r²SCAN gives niobium(IV) oxide [I41/amd] an E_form of -2.72 eV per atom. When NbO2 (I41/a) is measured, the formation enthalpy is -796.2 kJ/mol, or -2.751 eV/atom (298 K).